| Crystal | System | Functional | Remark | Segregation energy from a substitutional site in bulk Si (negative if bound) [eV] |
|---|---|---|---|---|
| B substituting for Si at the Σ3 (111)[1-10] symmetric tilt grain boundary in diamond-cubic Si | substituting on the most compressed Si site, charge -1, one solute atom per 1.16 nm² | r2SCAN meta-GGA | not checked against measurements; no finite-size charge correction | 0.02 |